Crystal; Symmetry; Case; Theory; Remark; Result
orthorhombic TaMoRuRh5; Pmm2, orthorhombic; -; BLYP; -; DOS within ~0.2 eV of EF 0.587 states/eV per atom
HfPdNi2Si4; Pm; -2.4% uniaxial strain along [001]; DFT-LDA; -; DOS within ~0.2 eV of EF 0.399 states/eV per atom
monoclinic Cu3Ni3Sn2; Pm, monoclinic; -2.4% isotropic strain within the (010) plane; GGA-PBEsol; -; "DOS within ~0.2 eV of EF 0.451 states/eV per atom; strain-induced change in total energy 13.22 meV per atom; mean biaxial stress (tension positive) -7.054 GPa"
trigonal NbWCN; P3m1, trigonal; external pressure of 12 GPa; DFT-LDA; -; DOS within ~0.2 eV of EF 0.447 states/eV per atom
hexagonal ZrCo5; P6/mmm, hexagonal; -; HSE06 hybrid DFT; -; "DOS within ~0.2 eV of EF 0.447 states/eV per atom; spin polarization ratio near the Fermi energy -14.95 %; maximum spin magnetic moment on a single atom 1.997 μB"
trigonal ReW2S2Se4; P3m1, trigonal; constrained to the ReTi2S2Se4 lattice; rev-vdW-DF2; -; DOS within ~0.2 eV of EF 0.213 states/eV per atom
hexagonal Mo4AlGeC2; P-6m2, hexagonal; constrained to the Nb4AlGeC2 lattice; r2SCAN meta-GGA; -; "DOS within ~0.2 eV of EF 0.585 states/eV per atom; G_Hill 75.53 GPa; E_VRH 191.6 GPa; elastic stiffness c11 231.4 GPa; elastic stiffness c12 73.67 GPa; elastic stiffness c13 97.34 GPa"
tetragonal W2NbGe2; P4/mbm, tetragonal; constrained to the Hf2NbGe2 lattice; AM05; -; DOS within ~0.2 eV of EF 0.873 states/eV per atom
tetragonal Y3CoZn2; P4/mmm, tetragonal; -; r²SCAN+rVV10; doubtful; DOS within ~0.2 eV of EF 0.635 states/eV per atom
cubic InAlTe3; Pm-3m, cubic; -; LAK; doubtful; DOS within ~0.2 eV of EF 0.610 states/eV per atom
La2Co2Sn; R-3m; -; HSE06 hybrid DFT; -; DOS within ~0.2 eV of EF 0.621 states/eV per atom
VPd3; Pm-3m; +0.5% biaxial strain in the (001) plane; AM05; -; "DOS within ~0.2 eV of EF 1.163 states/eV per atom; spin polarization ratio near the Fermi energy 89.09 %; maximum spin magnetic moment on a single atom 1.287 μB; strain-induced change in total energy 0.595 meV per atom; mean biaxial stress (tension positive) 1.394 GPa"
CoRuAl; I4mm; -; GGA-PBEsol; -; "DOS within ~0.2 eV of EF 0.834 states/eV per atom; avg. Fermi velocity vF 2.745 10⁵ m/s; spin polarization ratio near the Fermi energy 4.74 %; G_Hill 105.5 GPa; E_VRH 271.9 GPa; elastic stiffness c11 315.9 GPa"
HfMoSe4; Cm; -; r²SCAN+SOC; -; DOS within ~0.2 eV of EF 0.529 states/eV per atom
rhombohedral Ca2TaZrO6; R3, rhombohedral; -; GGA-PBEsol; -; "DOS within ~0.2 eV of EF 0.292 states/eV per atom; G_Hill 66.04 GPa; E_VRH 174.5 GPa; elastic stiffness c11 285.1 GPa; elastic stiffness c12 138.6 GPa; elastic stiffness c13 129.3 GPa"
tetragonal CSi7; P-4m2, tetragonal; +3% strain along [110], no Poisson relaxation; GGA-PBEsol; -; "DOS within ~0.2 eV of EF 0.054 states/eV per atom; strain-induced change in total energy 8.380 meV per atom; uniaxial stress σ (positive in tension) 5.170 GPa"
rhombohedral LaPdCuLi; R3m, rhombohedral; [11-20]–[1-100] shear strain: +1.2%; r²SCAN+SOC; -; "DOS within ~0.2 eV of EF 0.455 states/eV per atom; avg. Fermi velocity vF 4.624 10⁵ m/s"
monoclinic NbPt2Se3Te3; Cm, monoclinic; -; rev-vdW-DF2; -; DOS within ~0.2 eV of EF 0.580 states/eV per atom
tetragonal Y3PdZn2; P4/mmm, tetragonal; uniaxial [001] strain of +2.4%; HSE06 hybrid DFT; -; DOS within ~0.2 eV of EF 0.501 states/eV per atom
Ti3Ni5Al2; P4/mmm; -; r2SCAN meta-GGA; doubtful; DOS within ~0.2 eV of EF 0.908 states/eV per atom
hexagonal Cu6In2SnSb; P-6m2, hexagonal; -; BLYP; -; DOS within ~0.2 eV of EF 0.326 states/eV per atom
rhombohedral HfAl4C5; R-3m, rhombohedral; -; r2SCAN meta-GGA; -; DOS within ~0.2 eV of EF 0.416 states/eV per atom
hexagonal Zr6ZnBi2; P-62m, hexagonal; -; r2SCAN meta-GGA; -; "DOS within ~0.2 eV of EF 0.508 states/eV per atom; G_Hill 58.61 GPa; E_VRH 148.8 GPa; elastic stiffness c11 191.2 GPa; elastic stiffness c12 77.45 GPa; elastic stiffness c13 72.33 GPa"
rhombohedral Sc6MnZnN2; R32, rhombohedral; -; r2SCAN meta-GGA; -; "DOS within ~0.2 eV of EF 0.617 states/eV per atom; spin polarization ratio near the Fermi energy -37.40 %; maximum spin magnetic moment on a single atom 4.136 μB"